a-InGaZnO4 at a low density of 4.75 g/cm³, O atom (bonded to 1 In and 2 Zn at 1.91 to 2.09 Å), defect-free quenched configuration #2 by r²SCAN with semicore states (remark: such values missed their lab check; a learned potential made the glass) → ¹⁷O QCC (C_Q) 5.15 MHz